{"compound": "ScAlO3", "space_group": "P21/m", "system": "-3% biaxial strain in the (100) plane", "method": "MACE-MPA-0 (machine-learned potential)", "strain-induced change in total energy [meV/atom]": 17.14, "mean in-plane stress (negative in compression) [GPa]": -7.644}
{"compound": "wurtzite BP", "system": "-0.8% [0001] uniaxial strain", "method": "PET-OMAD-S+D3(BJ) (machine-learned potential)", "strain-induced change in total energy [meV/atom]": 0.877, "uniaxial tensile stress (negative in compression) [GPa]": -3.290}
{"compound": "Li2TlGaTe4", "space_group": "I-4, #82", "system": "+2% [001] uniaxial strain, lateral dimensions fixed", "method": "PBEsol+D3(BJ)", "strain-induced change in total energy [meV/atom]": 1.475, "uniaxial tensile stress (negative in compression) [GPa]": 0.841}
{"compound": "InGaAl2N4", "space_group": "R-3m, #166", "system": "-3% [0001] uniaxial strain", "method": "DFT-PBEsol", "strain-induced change in total energy [meV/atom]": 13.93, "uniaxial tensile stress (negative in compression) [GPa]": -15.24}
{"compound": "FrInO2", "space_group": "I-42d", "system": "+1% uniaxial strain along [100]", "method": "DFT-r2SCAN", "strain-induced change in total energy [meV/atom]": 0.430, "uniaxial tensile stress (negative in compression) [GPa]": 0.641}
{"compound": "Sr4SbTe2Cl", "space_group": "I4/mmm, #139", "system": "ε_biax = -2.4% in the (100) plane", "method": "DFT-r2SCAN", "strain-induced change in total energy [meV/atom]": 11.21, "mean in-plane stress (negative in compression) [GPa]": -2.205}
{"compound": "Ca2Y2AgAuTe6", "space_group": "Amm2, #38", "system": "ε_biax = -2% in the (001) plane", "method": "DFT-r2SCAN", "strain-induced change in total energy [meV/atom]": 5.804, "mean in-plane stress (negative in compression) [GPa]": -1.610}
{"compound": "Ni5Al", "space_group": "Cmmm, #65", "system": "-4.5% [001] uniaxial strain", "method": "MACE-MPA-0 (machine-learned potential)", "strain-induced change in total energy [meV/atom]": 6.924, "uniaxial tensile stress (negative in compression) [GPa]": -4.197}
{"compound": "Al3PAs2", "space_group": "P3m1, #156", "system": "+2% [1-100] uniaxial strain", "method": "DFT-PBEsol", "strain-induced change in total energy [meV/atom]": 2.994, "uniaxial tensile stress (negative in compression) [GPa]": 2.205}
{"compound": "Ga2Al3PSb4", "space_group": "R3m", "system": "+1.5% shear strain between [0001] and [11-20]", "method": "DFT-r2SCAN", "strain-induced change in total energy [meV/atom]": 0.610, "τ [GPa]": 0.477}
{"compound": "SrZnOTe", "space_group": "P6_3mc, #186", "system": "ε_biax = +1.5% in the (10-10) plane", "method": "DFT-PBEsol", "strain-induced change in total energy [meV/atom]": 2.700, "mean in-plane stress (negative in compression) [GPa]": 1.238}
{"compound": "InGa2BSb4", "space_group": "Pm, #6", "system": "ε_biax = +3% in the (001) plane", "method": "r2SCAN+D4", "strain-induced change in total energy [meV/atom]": 17.32, "mean in-plane stress (negative in compression) [GPa]": 3.257}
{"compound": "In2TeS4", "space_group": "C2/m", "system": "-1.5% biaxial strain in the (001) plane", "method": "rVV10", "strain-induced change in total energy [meV/atom]": 1.785, "mean in-plane stress (negative in compression) [GPa]": -0.724}
{"compound": "PbCd2SeTe2", "space_group": "Cm", "system": "+0.75% uniaxial strain along [010]", "method": "DFT-r2SCAN", "strain-induced change in total energy [meV/atom]": 0.194, "uniaxial tensile stress (negative in compression) [GPa]": 0.226}
{"compound": "TaCrC", "space_group": "P3m1, #156", "system": "ε_biax = +0.75% in the (11-20) plane", "method": "PET-OMat-S (machine-learned potential)", "strain-induced change in total energy [meV/atom]": 2.008, "mean in-plane stress (negative in compression) [GPa]": 3.425}
{"compound": "In3Ga2P4As", "space_group": "Imm2, #44", "system": "ε_biax = -1% in the (001) plane", "method": "SevenNet-0 (machine-learned potential)", "strain-induced change in total energy [meV/atom]": 1.390, "mean in-plane stress (negative in compression) [GPa]": -0.911}
{"compound": "Al2NP", "space_group": "Pmn2_1, #31", "system": "ε_biax = -2% in the (001) plane", "method": "DFT-PBEsol", "strain-induced change in total energy [meV/atom]": 11.01, "mean in-plane stress (negative in compression) [GPa]": -6.167}
{"compound": "In3Ga5Se5S3", "space_group": "P3m1, #156", "system": "ε_biax = -0.75% in the (0001) plane", "method": "r2SCAN+D3(BJ)", "strain-induced change in total energy [meV/atom]": 1.027, "mean in-plane stress (negative in compression) [GPa]": -0.880}
{"compound": "ZrSiO4", "space_group": "I4_1/amd, #141", "system": "under biaxial strain of +4.5% in the (110) plane, other dimensions fixed", "method": "rigid-ion Morse (force field)", "strain-induced change in total energy [meV/atom]": 67.87, "mean in-plane stress (negative in compression) [GPa]": 19.83}
{"compound": "TiSi3C4", "space_group": "Amm2, #38", "system": "+0.75% [010] uniaxial strain", "method": "GFN1-xTB (tight binding)", "strain-induced change in total energy [meV/atom]": 0.497, "uniaxial tensile stress (negative in compression) [GPa]": 1.860}
{"compound": "half-Heusler ZrRhSb", "system": "ε_biax = +1% in the (110) plane", "method": "SCAN+rVV10", "strain-induced change in total energy [meV/atom]": 3.412, "mean in-plane stress (negative in compression) [GPa]": 2.757}
{"compound": "MgCd7SSe7", "space_group": "P3m1, #156", "system": "under biaxial strain of -1.5% in the (0001) plane, other dimensions fixed", "method": "PET-OMAD-S+D3(BJ) (machine-learned potential)", "strain-induced change in total energy [meV/atom]": 4.781, "mean in-plane stress (negative in compression) [GPa]": -1.976}
{"compound": "Sc2NbZn", "space_group": "P4/mmm, #123", "system": "under biaxial strain of -3.6% in the (100) plane, other dimensions fixed", "method": "PET-OMat-S (machine-learned potential)", "strain-induced change in total energy [meV/atom]": 33.37, "mean in-plane stress (negative in compression) [GPa]": -8.119}
{"compound": "K2NaInI4", "space_group": "P2/m", "system": "+1.5% uniaxial strain along [010], other dimensions held", "method": "DFT-PBEsol", "strain-induced change in total energy [meV/atom]": 0.613, "uniaxial tensile stress (negative in compression) [GPa]": 0.323}